DFT results

TiCu2NaTe3 in R3m, rhombohedral | DFT (r2SCAN) | mass per unit volume: 5.80 g/cm³ | E_hull (compound itself excluded from the hull): 124 meV atom⁻¹ | cohesive energy per atom: 3.42 eV per atom | DOS at the Fermi level: 0.21 per eV per atom
LiBa2Al(BF4)2F6 in R3 | DFT (r2SCAN) | shear modulus μ: 20 GPa | Young's modulus E: 52 GPa